Crystal	Case	Method	Remark	lg(k/s⁻¹) for passage over the barrier at 25 °C	lg(k/s⁻¹) for passage over the barrier at 250 °C	lg(k/s⁻¹) for passage over the barrier at 600 °C
mono-F-terminated Si(111), one F per top-layer Si	etch step (*Si)SiF3 + *Si-F → *Si + *Si + SiF4(g) (SiF4 leaving, with a neighbour's F; once the site has reacted with 2 F2), simulation cell with a 1.15 nm² cross-section parallel to the surface	transition-state theory on rev-vdW-DF2//r²SCAN+rVV10	r2SCAN+rVV10 missed its lab check on barriers; an adsorbed atom starts beneath the surface	-1.8	4.7	8.2